DFT results

Crystal; Space group; Case; Theory; Result
ordered TaAs0.5P0.5; No. 187; (11-20) surface, film 5.0 angstroms in thickness; PET-MAD-S 1.6 (machine-learned potential); surface energy 2.19 J/m2
TiVWNbO8; No. 47; -; PBEsol; "density 6.505 g/cm³; mean distance to the nearest neighbour 1.961 Å; lattice constant a 2.890 Å; lattice constant b 6.587 Å; lattice constant c 6.752 Å; mean distance from W to its 6 nearest neighbours 1.983 Å"